Relaxed structures from a DFT study of Ta substituting for Al at the coincidence interface of NiAl(110) with Ru(0001)

They can include metastable forms and reference structures, such as a clean host or a free molecule. Learned potentials proposed many of the starting structures, and made any amorphous part.

A periodic cell (Al55Ni56Ru60Ta), relaxed in r2SCAN with the first 31 atoms held:
172
Lattice="0 8.0993 0 -11.4542 -4.0497 0 -1.27 0 22.9982" pbc="T T T"
Ru -9.828 -2.694 18.972
Ru -12.131 -1.323 18.952
Ru -7.493 -1.332 18.971
Ru -9.79 0.001 18.965
Ru -5.289 0.001 19.039
Ru -12.131 1.324 18.952
Ru -7.493 1.334 18.971
Ru -2.93 1.272 18.964
Ru -9.828 2.695 18.972
Ru -5.188 2.766 18.962
Ru -12.036 4.05 19.011
Ru -7.566 4.05 18.987
Ru -5.188 5.334 18.962
Ru -2.93 6.829 18.964
Ru -2.924 4.05 19.089
Al -11.429 -2.161 21.174
Al -8.602 -2.043 21.175
Ni -7.287 0.001 21.225
Ni -4.118 0.001 21.246
Ni -1.669 0.001 21.24
Al -5.777 1.871 21.181
Al -8.602 2.044 21.175
Al -11.429 2.162 21.174
Al -2.874 2.252 21.186
Ni -9.928 4.05 21.223
Ni -4.55 4.05 21.21
Ni -1.196 4.05 21.193
Al -2.874 5.849 21.186
Al -5.777 6.229 21.181
Ni -10.062 0.001 21.402
Ni -7.091 4.05 21.38
Ni -8.776 -2.043 0.231
Ni -5.898 -2.001 0.235
Al -4.452 0.005 0.214
Ni -5.897 2.012 0.234
Ni -3.037 2.04 0.205
Ni -0.181 2.041 0.2
Ni -8.775 2.052 0.231
Al -10.228 4.053 0.198
Al -1.609 4.054 0.215
Ni -3.034 6.072 0.204
Ni -0.183 6.068 0.201
Al -10.214 0.007 0.298
Al -7.335 0.006 0.276
Al -1.613 0.007 0.299
Al -7.326 4.055 0.258
Al -4.456 4.057 0.31
Ni -8.785 4.063 2.244
Al -10.211 -2.017 2.259
Al -7.342 -2.013 2.268
Ni -8.776 0.012 2.284
Ni -5.896 0.012 2.256
Ni -3.051 0.012 2.272
Ni -0.176 0.013 2.27
Al -10.211 2.041 2.26
Al -7.342 2.037 2.267
Al -4.471 2.033 2.264
Al -1.613 2.038 2.258
Ni -5.91 4.062 2.281
Ni -3.027 4.061 2.278
Ni -0.195 4.061 2.275
Al -4.469 6.089 2.264
Al -1.612 6.085 2.258
Ni -11.64 -2.007 4.29
Ni -8.781 -2.001 4.29
Al -10.214 0.016 4.293
Al -7.336 0.016 4.292
Al -4.488 0.015 4.29
Al -1.617 0.016 4.285
Ni -11.639 2.044 4.293
Ni -8.782 2.038 4.292
Ni -5.912 2.047 4.29
Ni -3.047 2.038 4.292
Al -10.205 4.068 4.286
Al -7.357 4.065 4.285
Al -4.472 4.065 4.288
Al -1.616 4.066 4.293
Ni -5.912 6.083 4.292
Ni -3.046 6.092 4.291
Al -10.218 -2.008 6.333
Al -7.353 -2.004 6.315
Ni -11.652 0.015 6.305
Ni -8.783 0.013 6.302
Ni -5.915 0.015 6.335
Ni -3.059 0.017 6.296
Al -10.219 2.044 6.33
Al -7.349 2.038 6.309
Al -4.479 2.039 6.314
Al -1.617 2.045 6.323
Ni -11.642 4.069 6.297
Ni -8.794 4.069 6.311
Ni -5.912 4.067 6.29
Ni -3.038 4.065 6.315
Al -4.48 6.095 6.314
Al -1.621 6.088 6.321
Al -10.231 0.027 8.295
Al -7.363 0.021 8.345
Al -1.634 0.019 8.269
Ni -5.91 2.025 8.341
Al -7.346 4.07 8.278
Al -4.477 4.067 8.29
Ni -5.911 6.115 8.345
Ni -11.666 -2.008 8.395
Ni -8.777 -2.023 8.371
Al -4.468 0.021 8.354
Ni -11.668 2.054 8.401
Ni -8.778 2.067 8.364
Ni -3.051 2.063 8.37
Al -10.232 4.083 8.352
Al -1.614 4.069 8.376
Ni -3.063 6.075 8.365
Ni -8.889 0.009 10.242
Ni -5.915 4.092 10.167
Ni -2.951 0.036 10.277
Ni -11.951 -4.023 10.368
Al -10.191 -2.227 10.403
Al -7.307 -1.909 10.431
Ni -11.416 -0.002 10.398
Ni -5.91 0.02 10.356
Al -7.306 1.968 10.418
Al -4.536 1.98 10.415
Al -1.676 2.253 10.418
Ni -8.52 4.108 10.376
Ni -3.273 4.063 10.392
Al -1.689 5.881 10.404
Al -4.519 6.171 10.421
Ta -10.183 2.273 10.529
Ru -1.411 4.038 12.531
Ru -10.508 4.083 12.499
Ru -5.938 -1.346 12.629
Ru -8.184 0.003 12.601
Ru -3.712 0 12.615
Ru -1.36 1.292 12.645
Ru -5.944 1.35 12.627
Ru -8.25 2.728 12.635
Ru -3.631 2.71 12.641
Ru -5.953 4.05 12.624
Ru -8.263 5.383 12.645
Ru -3.62 5.395 12.638
Ru -1.338 6.803 12.635
Ru -10.555 -1.293 12.65
Ru -10.579 1.231 12.669
Ru -12.084 -1.35 14.726
Ru -7.492 -1.348 14.748
Ru -2.915 1.343 14.721
Ru -12.092 1.357 14.739
Ru -7.498 1.357 14.737
Ru -9.791 2.703 14.746
Ru -5.202 2.713 14.727
Ru -7.494 4.063 14.728
Ru -5.197 5.391 14.728
Ru -2.915 6.762 14.72
Ru -9.79 -2.691 14.752
Ru -9.751 -0.005 14.758
Ru -5.221 0.003 14.751
Ru -12.054 4.047 14.776
Ru -2.923 4.05 14.772
Ru -3.702 0.001 16.836
Ru -1.393 4.049 16.818
Ru -10.533 4.051 16.847
Ru -5.958 -1.357 16.863
Ru -10.557 -1.341 16.879
Ru -8.247 0.002 16.886
Ru -10.553 1.339 16.878
Ru -1.384 1.343 16.881
Ru -5.959 1.358 16.861
Ru -8.26 2.704 16.869
Ru -3.666 2.697 16.877
Ru -5.986 4.05 16.883
Ru -8.261 5.397 16.875
Ru -3.666 5.404 16.877
Ru -1.383 6.76 16.891

A periodic cell (Al55Ni56Ru60Ta), relaxed in r2SCAN with the first 31 atoms held:
172
Lattice="0 8.0993 0 -11.4542 -4.0497 0 -1.27 0 22.9982" pbc="T T T"
Ru -9.828 -2.694 18.972
Ru -12.131 -1.323 18.952
Ru -7.493 -1.332 18.971
Ru -9.79 0.001 18.965
Ru -5.289 0.001 19.039
Ru -12.131 1.324 18.952
Ru -7.493 1.334 18.971
Ru -2.93 1.272 18.964
Ru -9.828 2.695 18.972
Ru -5.188 2.766 18.962
Ru -12.036 4.05 19.011
Ru -7.566 4.05 18.987
Ru -5.188 5.334 18.962
Ru -2.93 6.829 18.964
Ru -2.924 4.05 19.089
Al -11.429 -2.161 21.174
Al -8.602 -2.043 21.175
Ni -7.287 0.001 21.225
Ni -4.118 0.001 21.246
Ni -1.669 0.001 21.24
Al -5.777 1.871 21.181
Al -8.602 2.044 21.175
Al -11.429 2.162 21.174
Al -2.874 2.252 21.186
Ni -9.928 4.05 21.223
Ni -4.55 4.05 21.21
Ni -1.196 4.05 21.193
Al -2.874 5.849 21.186
Al -5.777 6.229 21.181
Ni -10.062 0.001 21.402
Ni -7.091 4.05 21.38
Ni -8.768 -2.049 0.232
Ni -5.888 -2.007 0.235
Al -4.445 -0.001 0.215
Ni -8.766 2.046 0.233
Ni -5.89 2.006 0.233
Ni -3.031 2.034 0.201
Ni -0.177 2.035 0.203
Al -10.221 4.048 0.198
Al -1.604 4.048 0.214
Ni -3.031 6.064 0.204
Ni -0.178 6.063 0.201
Al -10.207 0 0.298
Al -7.327 -0.002 0.276
Al -1.61 -0.001 0.3
Al -7.318 4.05 0.259
Al -4.451 4.049 0.31
Ni -8.769 4.048 2.243
Al -10.199 -2.032 2.258
Al -7.325 -2.029 2.268
Ni -8.76 -0.003 2.282
Ni -5.881 -0.002 2.26
Ni -3.041 -0.003 2.281
Ni -0.167 -0.004 2.266
Al -10.199 2.026 2.259
Al -7.326 2.022 2.268
Al -4.457 2.018 2.265
Al -1.603 2.022 2.258
Ni -5.893 4.044 2.285
Ni -3.018 4.044 2.278
Ni -0.187 4.047 2.272
Al -4.457 6.074 2.267
Al -1.604 6.07 2.258
Ni -11.625 -2.033 4.288
Ni -8.76 -2.026 4.284
Al -10.198 -0.007 4.284
Al -7.313 -0.007 4.292
Al -4.467 -0.004 4.301
Al -1.599 -0.006 4.288
Ni -11.625 2.02 4.287
Ni -8.76 2.013 4.288
Ni -5.891 2.025 4.295
Ni -3.029 2.018 4.294
Al -10.187 4.043 4.279
Al -7.336 4.044 4.286
Al -4.453 4.043 4.295
Al -1.6 4.044 4.293
Ni -5.887 6.062 4.298
Ni -3.031 6.072 4.3
Al -10.196 -2.039 6.31
Al -7.33 -2.033 6.306
Ni -11.631 -0.01 6.304
Ni -8.763 -0.012 6.29
Ni -5.886 -0.006 6.343
Ni -3.027 -0.005 6.31
Al -10.194 2.017 6.311
Al -7.326 2.013 6.311
Al -4.453 2.011 6.335
Al -1.596 2.017 6.325
Ni -11.611 4.039 6.297
Ni -8.773 4.039 6.31
Ni -5.887 4.037 6.295
Ni -3.015 4.04 6.313
Al -4.451 6.07 6.336
Al -1.593 6.062 6.324
Ni -8.778 -2.056 8.344
Al -10.197 -0.015 8.275
Al -7.365 -0.011 8.322
Al -1.57 -0.017 8.282
Ni -8.772 2.031 8.348
Al -7.342 4.04 8.286
Al -4.441 4.036 8.304
Ni -5.907 6.094 8.348
Ni -11.615 -2.036 8.375
Al -4.433 -0.006 8.386
Ni -11.603 2.001 8.372
Ni -5.902 1.99 8.355
Ni -3.005 2.017 8.391
Al -10.202 4.037 8.363
Al -1.582 4.031 8.372
Ni -2.996 6.047 8.4
Ni -5.9 4.014 10.149
Ni -8.865 -0.001 10.246
Ni -6.069 0.012 10.345
Ni -2.773 -0.046 10.328
Al -10.143 -2.201 10.402
Al -7.343 -2.002 10.411
Ni -11.353 -0.018 10.382
Al -4.484 1.861 10.43
Al -7.338 1.986 10.416
Al -10.148 2.184 10.401
Al -1.56 2.215 10.405
Ni -11.769 4.045 10.354
Ni -8.628 4.04 10.373
Ni -3.216 3.99 10.415
Al -1.55 5.826 10.407
Ta -4.5 6.154 10.523
Ru -1.4 4.032 12.518
Ru -10.566 -1.278 12.64
Ru -5.98 -1.313 12.611
Ru -8.188 0.009 12.602
Ru -3.715 0.013 12.628
Ru -10.578 1.278 12.636
Ru -1.382 1.276 12.643
Ru -5.957 1.369 12.616
Ru -8.282 2.736 12.637
Ru -10.494 4.049 12.552
Ru -5.953 4.08 12.61
Ru -8.291 5.375 12.639
Ru -1.385 6.821 12.632
Ru -3.631 2.696 12.656
Ru -3.599 5.366 12.665
Ru -9.807 -2.695 14.742
Ru -12.093 -1.351 14.72
Ru -9.772 0.004 14.725
Ru -12.102 1.35 14.716
Ru -2.922 1.342 14.748
Ru -7.503 1.355 14.743
Ru -9.809 2.692 14.734
Ru -5.207 2.721 14.714
Ru -7.501 4.056 14.713
Ru -5.212 5.397 14.74
Ru -2.928 6.764 14.743
Ru -7.512 -1.351 14.759
Ru -5.233 0.008 14.751
Ru -12.068 4.046 14.773
Ru -2.923 4.033 14.808
Ru -3.712 0 16.848
Ru -10.539 4.047 16.842
Ru -1.39 4.05 16.823
Ru -5.967 -1.354 16.864
Ru -10.558 -1.34 16.872
Ru -8.258 0.002 16.875
Ru -10.561 1.337 16.873
Ru -1.385 1.341 16.886
Ru -5.965 1.362 16.86
Ru -8.267 2.704 16.86
Ru -3.675 2.695 16.885
Ru -5.995 4.05 16.889
Ru -8.268 5.395 16.87
Ru -3.671 5.4 16.884
Ru -1.385 6.755 16.886

A periodic cell (Al55Ni56Ru60Ta), relaxed in r2SCAN with the first 31 atoms held:
172
Lattice="0 8.0993 0 -11.4542 -4.0497 0 -1.27 0 22.9982" pbc="T T T"
Ru -9.828 -2.694 18.972
Ru -12.131 -1.323 18.952
Ru -7.493 -1.332 18.971
Ru -9.79 0.001 18.965
Ru -5.289 0.001 19.039
Ru -12.131 1.324 18.952
Ru -7.493 1.334 18.971
Ru -2.93 1.272 18.964
Ru -9.828 2.695 18.972
Ru -5.188 2.766 18.962
Ru -12.036 4.05 19.011
Ru -7.566 4.05 18.987
Ru -5.188 5.334 18.962
Ru -2.93 6.829 18.964
Ru -2.924 4.05 19.089
Al -11.429 -2.161 21.174
Al -8.602 -2.043 21.175
Ni -7.287 0.001 21.225
Ni -4.118 0.001 21.246
Ni -1.669 0.001 21.24
Al -5.777 1.871 21.181
Al -8.602 2.044 21.175
Al -11.429 2.162 21.174
Al -2.874 2.252 21.186
Ni -9.928 4.05 21.223
Ni -4.55 4.05 21.21
Ni -1.196 4.05 21.193
Al -2.874 5.849 21.186
Al -5.777 6.229 21.181
Ni -10.062 0.001 21.402
Ni -7.091 4.05 21.38
Ni -8.773 -2.045 0.233
Ni -5.891 -2.005 0.233
Al -4.447 0 0.214
Ni -8.771 2.049 0.23
Ni -5.891 2.008 0.235
Ni -3.033 2.036 0.202
Ni -0.178 2.037 0.199
Al -10.225 4.05 0.197
Al -1.606 4.05 0.216
Ni -3.031 6.068 0.204
Ni -0.181 6.066 0.201
Al -10.211 0.003 0.298
Al -7.33 0 0.275
Al -1.61 0.002 0.299
Al -7.321 4.052 0.257
Al -4.452 4.052 0.31
Ni -8.777 4.05 2.241
Al -10.205 -2.029 2.259
Al -7.332 -2.025 2.264
Ni -8.768 0 2.281
Ni -5.886 0 2.255
Ni -3.043 0.001 2.275
Ni -0.171 0 2.267
Al -10.205 2.029 2.258
Al -7.332 2.025 2.265
Al -4.462 2.021 2.265
Al -1.606 2.025 2.257
Ni -5.9 4.049 2.282
Ni -3.02 4.047 2.281
Ni -0.191 4.048 2.277
Al -4.461 6.077 2.265
Al -1.607 6.073 2.259
Ni -11.631 -2.03 4.289
Ni -8.767 -2.022 4.287
Al -10.201 -0.003 4.287
Al -7.322 -0.001 4.286
Al -4.476 -0.003 4.293
Al -1.604 -0.002 4.288
Ni -11.632 2.021 4.292
Ni -8.767 2.018 4.282
Ni -5.901 2.029 4.292
Ni -3.036 2.017 4.294
Al -10.195 4.047 4.28
Al -7.346 4.048 4.282
Al -4.463 4.047 4.291
Al -1.607 4.045 4.298
Ni -5.902 6.067 4.287
Ni -3.035 6.072 4.298
Al -10.203 -2.03 6.318
Al -7.338 -2.024 6.31
Ni -11.632 -0.001 6.301
Ni -8.76 -0.003 6.294
Ni -5.902 0 6.334
Ni -3.039 0.001 6.3
Al -10.196 2.028 6.312
Al -7.339 2.022 6.309
Al -4.467 2.019 6.319
Al -1.603 2.024 6.332
Ni -8.781 4.05 6.31
Ni -5.907 4.047 6.293
Ni -3.032 4.046 6.318
Ni -11.62 4.052 6.297
Al -4.474 6.078 6.313
Al -1.603 6.072 6.329
Al -10.19 -0.003 8.268
Al -7.351 -0.001 8.342
Al -1.591 -0.007 8.29
Ni -5.914 2.005 8.344
Al -4.48 4.048 8.293
Al -7.35 4.051 8.288
Ni -5.914 6.095 8.346
Ni -11.619 -2.017 8.388
Ni -8.77 -2.041 8.359
Al -4.459 0.001 8.359
Ni -11.607 2.011 8.386
Ni -8.763 2.041 8.355
Ni -3.045 2.044 8.375
Al -1.598 4.037 8.354
Al -10.212 4.052 8.37
Ni -3.053 6.053 8.365
Ni -5.931 4.041 10.174
Ni -8.859 -0.006 10.252
Ni -2.913 0.039 10.26
Al -10.139 -2.207 10.41
Al -7.31 -1.964 10.419
Ni -11.338 -0.007 10.367
Ni -5.953 0.001 10.36
Al -4.54 1.935 10.423
Al -7.321 1.961 10.419
Al -10.133 2.217 10.404
Al -1.627 2.258 10.405
Ni -3.315 4.03 10.407
Ni -11.842 4.075 10.387
Ni -8.593 4.055 10.378
Al -4.526 6.167 10.426
Ta -1.622 5.877 10.498
Ru -1.42 4.026 12.473
Ru -10.482 4.07 12.537
Ru -10.565 -1.273 12.639
Ru -5.945 -1.346 12.628
Ru -8.183 0.007 12.605
Ru -3.715 -0.002 12.599
Ru -10.578 1.288 12.626
Ru -5.951 1.352 12.63
Ru -8.278 2.734 12.63
Ru -3.637 2.698 12.648
Ru -5.943 4.058 12.63
Ru -8.27 5.377 12.635
Ru -1.36 1.304 12.653
Ru -3.636 5.386 12.651
Ru -1.356 6.834 12.686
Ru -9.795 -2.688 14.74
Ru -12.087 -1.348 14.735
Ru -7.5 -1.345 14.741
Ru -9.769 0.007 14.723
Ru -5.226 0.004 14.749
Ru -12.087 1.349 14.74
Ru -2.916 1.34 14.724
Ru -7.502 1.358 14.741
Ru -9.805 2.699 14.728
Ru -5.203 2.713 14.728
Ru -7.499 4.054 14.713
Ru -5.209 5.396 14.743
Ru -2.925 6.759 14.739
Ru -2.92 4.048 14.773
Ru -12.057 4.063 14.813
Ru -3.707 0.002 16.841
Ru -1.393 4.05 16.819
Ru -5.963 -1.354 16.864
Ru -10.555 -1.335 16.877
Ru -8.254 0.001 16.874
Ru -10.554 1.34 16.881
Ru -1.388 1.348 16.889
Ru -5.961 1.358 16.86
Ru -8.266 2.705 16.861
Ru -3.669 2.697 16.879
Ru -5.993 4.049 16.884
Ru -10.527 4.052 16.85
Ru -8.262 5.4 16.865
Ru -3.668 5.398 16.887
Ru -1.386 6.758 16.887

A periodic cell (Al55Ni56Ru60Ta), relaxed in r2SCAN with the first 31 atoms held:
172
Lattice="0 8.0993 0 -11.4542 -4.0497 0 -1.27 0 22.9982" pbc="T T T"
Ru -9.828 -2.694 18.972
Ru -12.131 -1.323 18.952
Ru -7.493 -1.332 18.971
Ru -9.79 0.001 18.965
Ru -5.289 0.001 19.039
Ru -12.131 1.324 18.952
Ru -7.493 1.334 18.971
Ru -2.93 1.272 18.964
Ru -9.828 2.695 18.972
Ru -5.188 2.766 18.962
Ru -12.036 4.05 19.011
Ru -7.566 4.05 18.987
Ru -5.188 5.334 18.962
Ru -2.93 6.829 18.964
Ru -2.924 4.05 19.089
Al -11.429 -2.161 21.174
Al -8.602 -2.043 21.175
Ni -7.287 0.001 21.225
Ni -4.118 0.001 21.246
Ni -1.669 0.001 21.24
Al -5.777 1.871 21.181
Al -8.602 2.044 21.175
Al -11.429 2.162 21.174
Al -2.874 2.252 21.186
Ni -9.928 4.05 21.223
Ni -4.55 4.05 21.21
Ni -1.196 4.05 21.193
Al -2.874 5.849 21.186
Al -5.777 6.229 21.181
Ni -10.062 0.001 21.402
Ni -7.091 4.05 21.38
Ni -8.776 -2.047 0.232
Ni -5.895 -2.008 0.235
Al -4.453 0 0.215
Ni -8.774 2.047 0.231
Ni -5.896 2.008 0.236
Ni -3.038 2.036 0.204
Ni -0.183 2.035 0.202
Al -10.228 4.049 0.196
Al -1.609 4.049 0.215
Ni -3.036 6.065 0.205
Ni -0.184 6.065 0.201
Al -10.213 0.001 0.297
Al -7.334 -0.001 0.276
Al -1.616 0.001 0.299
Al -7.326 4.051 0.258
Al -4.456 4.05 0.31
Ni -8.785 4.049 2.243
Al -10.212 -2.029 2.257
Al -7.342 -2.025 2.264
Ni -8.777 -0.001 2.283
Ni -5.895 -0.001 2.262
Ni -3.053 0 2.28
Ni -0.176 0 2.265
Al -10.212 2.028 2.257
Al -7.342 2.024 2.265
Al -4.471 2.023 2.267
Al -1.612 2.025 2.255
Ni -5.909 4.049 2.283
Ni -3.028 4.048 2.28
Ni -0.195 4.049 2.277
Al -4.47 6.075 2.267
Al -1.613 6.073 2.256
Ni -11.64 -2.028 4.289
Ni -8.782 -2.023 4.287
Al -10.216 -0.003 4.289
Al -7.341 -0.002 4.288
Al -4.488 -0.002 4.302
Al -1.608 -0.003 4.281
Ni -11.639 2.023 4.289
Ni -8.783 2.018 4.285
Ni -5.917 2.03 4.288
Ni -3.041 2.021 4.287
Al -10.205 4.047 4.278
Al -7.357 4.047 4.284
Al -4.472 4.047 4.301
Al -1.619 4.048 4.296
Ni -5.917 6.064 4.285
Ni -3.041 6.075 4.288
Al -10.218 -2.032 6.324
Al -7.361 -2.025 6.319
Ni -11.648 -0.004 6.307
Ni -8.792 -0.004 6.298
Ni -5.927 -0.005 6.346
Ni -3.044 -0.005 6.306
Al -10.217 2.023 6.324
Al -7.361 2.016 6.318
Al -4.481 2.036 6.313
Al -1.613 2.023 6.329
Ni -11.624 4.045 6.294
Ni -8.804 4.046 6.307
Ni -5.936 4.045 6.296
Ni -3.024 4.045 6.325
Al -4.481 6.054 6.312
Al -1.613 6.068 6.329
Al -10.221 -0.005 8.286
Al -1.575 -0.006 8.291
Al -7.396 4.044 8.291
Al -4.486 4.043 8.31
Ni -8.807 -2.051 8.373
Ni -11.637 -2.019 8.394
Al -7.411 -0.005 8.365
Ta -4.458 -0.005 8.408
Ni -11.635 2.01 8.395
Ni -8.808 2.041 8.371
Ni -5.947 2.013 8.366
Ni -3.031 2.056 8.396
Al -10.235 4.047 8.374
Al -1.589 4.047 8.385
Ni -3.036 6.033 8.395
Ni -5.945 6.073 8.364
Ni -5.967 4.042 10.176
Ni -8.935 -0.005 10.291
Ni -2.862 -0.002 10.33
Al -10.193 -2.218 10.413
Al -7.357 -1.956 10.429
Ni -11.403 0 10.386
Ni -5.988 -0.002 10.393
Al -7.362 1.948 10.43
Al -10.192 2.215 10.412
Al -1.63 2.238 10.424
Ni -11.852 4.049 10.385
Ni -8.625 4.048 10.388
Ni -3.257 4.048 10.41
Al -1.632 5.86 10.422
Al -4.534 1.972 10.46
Al -4.536 6.12 10.462
Ru -10.488 4.053 12.546
Ru -1.401 4.054 12.531
Ru -5.945 -1.35 12.64
Ru -10.556 -1.27 12.639
Ru -8.164 0.005 12.605
Ru -3.715 0.006 12.622
Ru -10.556 1.276 12.64
Ru -1.355 1.289 12.649
Ru -5.944 1.356 12.64
Ru -8.272 2.74 12.641
Ru -5.936 4.057 12.627
Ru -8.273 5.367 12.64
Ru -1.355 6.816 12.645
Ru -3.619 2.715 12.654
Ru -3.619 5.39 12.657
Ru -9.796 -2.691 14.738
Ru -7.497 -1.351 14.745
Ru -12.085 -1.347 14.719
Ru -9.761 0.003 14.734
Ru -2.915 1.343 14.726
Ru -12.085 1.352 14.719
Ru -7.496 1.357 14.747
Ru -9.797 2.696 14.738
Ru -5.198 2.714 14.735
Ru -7.491 4.054 14.717
Ru -5.198 5.393 14.739
Ru -2.915 6.763 14.725
Ru -5.225 0.004 14.759
Ru -12.059 4.051 14.784
Ru -2.917 4.05 14.784
Ru -3.703 0.001 16.841
Ru -10.532 4.05 16.844
Ru -1.387 4.052 16.819
Ru -5.961 -1.356 16.865
Ru -10.554 -1.339 16.874
Ru -8.252 0 16.878
Ru -10.554 1.339 16.876
Ru -1.383 1.344 16.885
Ru -5.96 1.359 16.865
Ru -8.262 2.704 16.866
Ru -3.665 2.698 16.881
Ru -5.99 4.05 16.888
Ru -8.262 5.397 16.868
Ru -3.664 5.403 16.881
Ru -1.383 6.757 16.884

A periodic cell (Al55Ni56Ru60Ta), relaxed in r2SCAN with the first 31 atoms held:
172
Lattice="0 8.0993 0 -11.4542 -4.0497 0 -1.27 0 22.9982" pbc="T T T"
Ru -9.828 -2.694 18.972
Ru -12.131 -1.323 18.952
Ru -7.493 -1.332 18.971
Ru -9.79 0.001 18.965
Ru -5.289 0.001 19.039
Ru -12.131 1.324 18.952
Ru -7.493 1.334 18.971
Ru -2.93 1.272 18.964
Ru -9.828 2.695 18.972
Ru -5.188 2.766 18.962
Ru -12.036 4.05 19.011
Ru -7.566 4.05 18.987
Ru -5.188 5.334 18.962
Ru -2.93 6.829 18.964
Ru -2.924 4.05 19.089
Al -11.429 -2.161 21.174
Al -8.602 -2.043 21.175
Ni -7.287 0.001 21.225
Ni -4.118 0.001 21.246
Ni -1.669 0.001 21.24
Al -5.777 1.871 21.181
Al -8.602 2.044 21.175
Al -11.429 2.162 21.174
Al -2.874 2.252 21.186
Ni -9.928 4.05 21.223
Ni -4.55 4.05 21.21
Ni -1.196 4.05 21.193
Al -2.874 5.849 21.186
Al -5.777 6.229 21.181
Ni -10.062 0.001 21.402
Ni -7.091 4.05 21.38
Ni -8.768 -2.047 0.233
Ni -5.89 -2.006 0.235
Al -4.446 0.001 0.215
Ni -8.767 2.049 0.233
Ni -5.89 2.01 0.236
Ni -3.031 2.036 0.203
Ni -0.175 2.038 0.201
Al -10.221 4.05 0.198
Al -1.602 4.05 0.214
Ni -3.029 6.068 0.204
Ni -0.177 6.065 0.201
Al -10.206 0.003 0.298
Al -7.328 0.001 0.277
Al -1.608 0.003 0.299
Al -7.319 4.052 0.258
Al -4.45 4.052 0.31
Ni -8.771 4.052 2.244
Al -10.2 -2.027 2.257
Al -7.327 -2.025 2.269
Ni -8.76 0.002 2.288
Ni -5.883 0.002 2.261
Ni -3.037 0.003 2.276
Ni -0.166 0.002 2.27
Al -10.2 2.031 2.257
Al -7.327 2.029 2.269
Al -4.455 2.023 2.263
Al -1.601 2.028 2.255
Ni -5.895 4.052 2.283
Ni -3.015 4.051 2.278
Ni -0.185 4.052 2.274
Al -4.455 6.08 2.263
Al -1.601 6.075 2.256
Ni -11.625 -2.025 4.29
Ni -8.765 -2.019 4.282
Al -10.203 0.001 4.285
Al -7.313 0.001 4.298
Al -4.46 0.001 4.292
Al -1.596 0.001 4.287
Ni -11.625 2.027 4.289
Ni -8.766 2.021 4.282
Ni -5.887 2.034 4.287
Ni -3.025 2.025 4.293
Al -10.186 4.05 4.285
Al -7.338 4.051 4.295
Al -4.453 4.051 4.291
Al -1.6 4.051 4.29
Ni -5.887 6.068 4.287
Ni -3.025 6.077 4.293
Al -10.198 -2.028 6.326
Al -7.327 -2.042 6.309
Ni -11.641 0 6.3
Ni -8.764 -0.001 6.301
Ni -5.876 -0.001 6.343
Ni -3.018 0 6.303
Al -10.197 2.027 6.325
Al -7.327 2.042 6.308
Al -4.448 2.019 6.325
Al -1.594 2.027 6.329
Ni -11.616 4.049 6.301
Ni -8.787 4.049 6.32
Ni -5.873 4.049 6.298
Ni -3.009 4.049 6.311
Al -4.448 6.08 6.325
Al -1.594 6.073 6.329
Al -10.234 -0.001 8.288
Al -1.59 -0.001 8.289
Al -7.329 4.05 8.308
Al -4.42 4.049 8.299
Ni -8.778 -2.06 8.385
Ni -11.637 -2.028 8.393
Ta -7.348 0 8.398
Al -4.395 0.001 8.387
Ni -11.634 2.028 8.394
Ni -5.864 2.021 8.368
Ni -3.005 2.045 8.386
Ni -8.779 2.059 8.384
Al -10.227 4.051 8.378
Al -1.584 4.051 8.38
Ni -5.864 6.08 8.368
Ni -3.007 6.054 8.385
Ni -5.863 4.051 10.182
Ni -8.923 0.001 10.306
Ni -2.825 0.004 10.334
Al -10.172 -2.216 10.418
Ni -11.399 0.003 10.388
Ni -5.884 0.002 10.404
Al -4.467 1.932 10.429
Al -10.172 2.22 10.418
Al -1.607 2.24 10.417
Ni -11.837 4.052 10.376
Ni -8.603 4.051 10.392
Ni -3.231 4.051 10.407
Al -1.609 5.865 10.415
Al -4.465 6.172 10.43
Al -7.297 -1.991 10.461
Al -7.299 1.993 10.461
Ru -10.496 4.053 12.543
Ru -1.409 4.055 12.536
Ru -5.947 -1.352 12.641
Ru -10.572 -1.27 12.638
Ru -8.183 0.004 12.619
Ru -3.735 0.005 12.613
Ru -10.571 1.278 12.639
Ru -1.373 1.286 12.645
Ru -5.948 1.358 12.642
Ru -8.286 2.737 12.648
Ru -3.634 2.72 12.648
Ru -5.965 4.056 12.63
Ru -8.287 5.37 12.647
Ru -1.373 6.82 12.643
Ru -3.635 5.385 12.651
Ru -9.807 -2.69 14.742
Ru -7.502 -1.351 14.747
Ru -12.096 -1.348 14.721
Ru -9.767 0.004 14.725
Ru -2.925 1.343 14.725
Ru -12.096 1.353 14.72
Ru -7.501 1.358 14.75
Ru -9.808 2.696 14.741
Ru -5.207 2.714 14.731
Ru -7.504 4.054 14.727
Ru -5.207 5.392 14.734
Ru -2.925 6.762 14.723
Ru -5.232 0.004 14.762
Ru -12.066 4.052 14.78
Ru -2.925 4.051 14.778
Ru -3.706 0.001 16.84
Ru -10.538 4.05 16.846
Ru -1.393 4.052 16.818
Ru -5.965 -1.357 16.865
Ru -10.559 -1.337 16.874
Ru -8.256 -0.001 16.879
Ru -10.559 1.338 16.876
Ru -1.387 1.344 16.883
Ru -5.964 1.359 16.866
Ru -8.268 2.703 16.867
Ru -3.67 2.698 16.881
Ru -5.993 4.05 16.887
Ru -8.267 5.398 16.869
Ru -3.669 5.404 16.88
Ru -1.387 6.757 16.881
